Simulation summary

- amorphous indium zinc oxide with an atomic In:Zn ratio of 1:5, Zn atom (bonded to 4 O; 2.88 Å from the defect) at an O vacancy (charge +2; the missing O was bonded to 4 Zn; nearest metals Zn at 1.9 Å, Zn at 2.0 Å, Zn at 2.1 Å, Zn at 2.9 Å and Zn at 3.3 Å): LAK on r²SCAN geometries (remark: such values missed their lab check; a learned potential made the glass) ⁶⁷Zn NQCC (C_Q) 17.1 MHz
- amorphous In-Ga-Zn oxide (In:Ga:Zn = 3:1:1), Zn atom (bonded to 4 O; 2.96 Å from the defect) at interstitial H (charge -1; as H on metal; nearest metals Ga at 1.8 Å, In at 1.9 Å, Zn at 3.0 Å, In at 3.4 Å and In at 3.4 Å): HSE06 on r²SCAN geometries (remark: such values missed their lab check; a learned potential made the glass; usually not the lowest form at this charge) ⁶⁷Zn NQCC (C_Q) 18.9 MHz
- amorphous phase of In-Ga-Zn-O with 5:1:6 cation stoichiometry, Zn atom (bonded to 5 O; to 4 O without the defect; 2.43 Å from the defect) at an O vacancy holding one H (charge -1; as H on metal; the missing O was bonded to 4 In; nearest metals In at 1.5 Å, In at 2.1 Å, In at 2.2 Å, In at 2.5 Å and Zn at 3.7 Å): LAK on r²SCAN geometries (remark: such values missed their lab check; a learned potential made the glass; it may ionize in a larger cell; metals trap two of the electrons, and in HSE06 such forms are almost never as stable as charge +1) ⁶⁷Zn NQCC (C_Q) -24.1 MHz
- amorphous phase of In-Ga-Zn-O with 1:2:1 cation stoichiometry, Zn atom (bonded to 4 O; 3.44 Å from the defect) (the lower in coupling of 2 such) at interstitial H (charge -1; as H on metal; nearest metals Ga at 1.6 Å, In at 2.1 Å, Zn at 2.9 Å, Zn at 3.4 Å and Zn at 3.4 Å): r2SCAN meta-GGA (remark: such values missed their lab check; a learned potential made the glass; usually not the lowest form at this charge; includes a lasting rearrangement of the glass) ⁶⁷Zn NQCC (C_Q) -32.6 MHz, quadrupole asymmetry parameter η 0.71
- amorphous phase of In-Ga-Zn-O with 1:3:6 cation stoichiometry, Zn atom (bonded to 3 O and 1 H; to 4 O without the defect; 1.66 Å from the defect) at an O vacancy holding one H (charge -1; as H on metal; the missing O was bonded to 1 In, 1 Ga and 2 Zn; nearest metals Zn at 1.9 Å, Zn at 2.0 Å, Ga at 2.0 Å, In at 2.2 Å and Zn at 2.8 Å): LAK on r²SCAN geometries (remark: such values missed their lab check; a learned potential made the glass; it may ionize in a larger cell; metals trap two of the electrons, and in HSE06 such forms are almost never as stable as charge +1) ⁶⁷Zn NQCC (C_Q) -23.9 MHz
- amorphous indium zinc oxide with an atomic In:Zn ratio of 1:1, Zn atom (with a share of the trapped electrons; neighbours O at 1.89, 2.02 and 2.09 Å; nearest metal In at 2.63 Å; 2.06 Å from the defect) at an O vacancy with one H 2.0 Å away (charge -1; as H on metal; the missing O was bonded to 1 In and 3 Zn; the metals nearest to the vacant site are In at 1.6 Å, Zn at 1.9 Å, Zn at 2.1 Å, Zn at 2.6 Å and Zn at 3.3 Å): r2SCAN meta-GGA (remark: such values missed their lab check; a learned potential made the glass; it may ionize in a larger cell; metals trap two of the electrons, and in HSE06 such forms are almost never as stable as charge +1) ⁶⁷Zn NQCC (C_Q) -22.5 MHz, quadrupole asymmetry parameter η 0.23
- amorphous In-Ga-Zn oxide (In:Ga:Zn = 1:4:1), Zn atom (bonded to 5 O; 3.51 Å from the defect) at an O vacancy holding one H (charge -1; as H on metal; the missing O was bonded to 2 Ga and 1 Zn; nearest metals Ga at 1.5 Å, Ga at 1.5 Å, Zn at 2.1 Å, Zn at 3.5 Å and Zn at 3.6 Å): r2SCAN meta-GGA (remark: such values missed their lab check; a learned potential made the glass; metals trap two of the electrons, and in HSE06 such forms are almost never as stable as charge +1) ⁶⁷Zn NQCC (C_Q) 22.2 MHz, quadrupole asymmetry parameter η 0.36
- amorphous phase of In-Ga-Zn-O with 2:1:1 cation stoichiometry, Zn atom (bonded to 4 O; 3.88 Å from the defect) at an O vacancy with one H 2.1 Å away (charge -1; as H on metal; the missing O was bonded to 2 In and 1 Ga; the metals nearest to the vacant site are Ga at 1.5 Å, In at 1.7 Å, In at 2.3 Å, Ga at 3.8 Å and In at 3.9 Å): HSE06 on r²SCAN geometries (remark: such values missed their lab check; a learned potential made the glass; metals trap two of the electrons, and in HSE06 such forms are almost never as stable as charge +1) ⁶⁷Zn NQCC (C_Q) 15.4 MHz
- amorphous In-Zn oxide (In:Zn = 1:2), Zn atom (neighbours O at 1.92, 1.93 and 1.95 Å; H at 1.68 Å; nearest metal In at 2.99 Å; 1.68 Å from the defect) at an O vacancy holding two H (charge 0; as two H on metals; the missing O was bonded to 2 In and 1 Zn; nearest metals Zn at 1.8 Å, In at 1.9 Å, In at 2.4 Å, In at 3.1 Å and Zn at 3.6 Å): LAK on r²SCAN geometries (remark: such values missed their lab check; a learned potential made the glass) ⁶⁷Zn NQCC (C_Q) 15.0 MHz, quadrupole asymmetry parameter η 0.75
- amorphous gallium zinc oxide with an atomic Ga:Zn ratio of 1:2, Zn atom (bonded to 4 O; 3.84 Å from the defect) at interstitial H (charge -1; as a hydroxyl; nearest metals Zn at 2.2 Å, Zn at 2.4 Å, Zn at 2.5 Å, Zn at 2.6 Å and Zn at 2.7 Å): r2SCAN meta-GGA (remark: such values missed their lab check; a learned potential made the glass; metals trap two of the electrons, and in HSE06 such forms are almost never as stable as charge +1; includes a lasting rearrangement of the glass) ⁶⁷Zn NQCC (C_Q) 27.9 MHz, quadrupole asymmetry parameter η 0.46
- amorphous gallium zinc oxide with an atomic Ga:Zn ratio of 1:5, Zn atom (bonded to 4 O; 3.04 Å from the defect) at interstitial H (charge -1; as H on metal; nearest metals Zn at 1.7 Å, Zn at 2.0 Å, Zn at 2.4 Å, Zn at 2.5 Å and Zn at 2.9 Å): HSE06 on r²SCAN geometries (remark: such values missed their lab check; a learned potential made the glass; usually not the lowest form at this charge; the sign means little, as η is near 1) ⁶⁷Zn NQCC (C_Q) -22.2 MHz
- amorphous phase of In-Ga-Zn-O with 2:3:1 cation stoichiometry, Zn atom (bonded to 4 O at 1.93 to 1.96 Å), defect-free, quenched sample 4: r²SCAN with semicore states (remark: such values missed their lab check; a learned potential made the glass) ⁶⁷Zn NQCC (C_Q) 15.7 MHz
- amorphous phase of In-Ga-Zn-O with 1:3:2 cation stoichiometry, Zn atom (neighbours O at 1.93, 1.94 and 2.05 Å; H at 1.62 Å; nearest metal Ga at 3.11 Å; 1.62 Å from the defect) at an O vacancy holding one H (charge -1; as H on metal; the missing O was bonded to 2 Ga and 1 Zn; nearest metals Ga at 1.5 Å, Ga at 1.7 Å, Zn at 2.3 Å, Ga at 3.2 Å and Ga at 3.3 Å): r2SCAN meta-GGA (remark: such values missed their lab check; a learned potential made the glass; metals trap two of the electrons, and in HSE06 such forms are almost never as stable as charge +1) ⁶⁷Zn NQCC (C_Q) 23.4 MHz, quadrupole asymmetry parameter η 0.43
- amorphous gallium zinc oxide with an atomic Ga:Zn ratio of 2:1, Zn atom (bonded to 4 O; 3.40 Å from the defect) at interstitial H (charge -1; as H on metal; nearest metals Ga at 1.6 Å, Ga at 2.0 Å, Ga at 2.5 Å, Ga at 3.1 Å and Zn at 3.4 Å): LAK on r²SCAN geometries (remark: such values missed their lab check; a learned potential made the glass; usually not the lowest form at this charge; the sign means little, as η is near 1) ⁶⁷Zn NQCC (C_Q) -22.0 MHz
- amorphous gallium zinc oxide with an atomic Ga:Zn ratio of 1:1, Zn atom (bonded to 4 O at 1.88 to 2.05 Å), defect-free, quenched sample 3: r²SCAN with semicore states (remark: such values missed their lab check; a learned potential made the glass) ⁶⁷Zn NQCC (C_Q) 17.1 MHz
- amorphous indium zinc oxide with an atomic In:Zn ratio of 1:3, Zn atom (bonded to 4 O; 2.81 Å from the defect) at an O vacancy (charge +2; the missing O was bonded to 4 Zn; nearest metals Zn at 2.2 Å, Zn at 2.4 Å, Zn at 2.5 Å, Zn at 2.8 Å and Zn at 3.5 Å): LAK on r²SCAN geometries (remark: such values missed their lab check; a learned potential made the glass) ⁶⁷Zn NQCC (C_Q) 35.4 MHz